Simulation summary

O vacancy near the amorphous Al2O3/β-Ga2O3(-201) interface, 1.1 Å into the β-Ga2O3 from interface 1; HSE06 (remark: one site in one model; shallow levels aren't counted); stable charge with the Fermi level at the VBM of β-Ga2O3: 2 e; stable charge with the Fermi level at the CBM of β-Ga2O3: 0.00 e